Compound & Symmetry & Functional & Remark & Formation energy referenced to the F-43m phases of LaNiBi and LaPtBi [meV per atom] \\
\hline
La2NiPtBi2 & P-4m2 & revTPSS & doubtful: it includes the strain energy of another functional's geometry & 11.11 \\